Computed values

With PBE, we obtain for YSc₃In₂N₆ (space group Cm) (-2.25% uniaxial strain along [100], other dimensions held) a mean distance to the nearest neighbour of 2.235 Å, a shortest distance from In to its first shell of neighbours of 2.252 Å and a longest distance from In to its first shell of neighbours of 2.394 Å.

With optB88-vdW, we obtain for Ag (remark: doubtful) a density of states within about 0.2 eV of the Fermi level of 0.275 states/eV per atom.

With PBEsol, we obtain for PbHgSSe (space group Pmm2) a formation energy of -0.26 eV/atom.

With PBE, we obtain for Ta2O5 (space group Pmmn) (-2.25% uniaxial strain along [010], other dimensions held) an electron effective mass of 0.49 m_e.

With PBE, we obtain for a nanosheet of VAsBr a magnetic moment of 0.16 μB/atom.

Calculations on SbTe (space group Fm3̄m) with SevenNet-l3i5 (machine-learned potential) yield a formation energy of 0.00 eV/atom.

With r²SCAN, we obtain for CsKMgSe₂ (space group P4̄m2) (at 1.5 GPa) a volume of 32.5 Å³/atom.

Calculations on Ba2FeNbO6 (space group P4/mmm) with LDA yield a density of states within about 0.2 eV of the Fermi level of 0.256 states/eV per atom, a spin polarisation near the Fermi level of -42.59 % and a largest spin moment on one atom of 3.092 μB.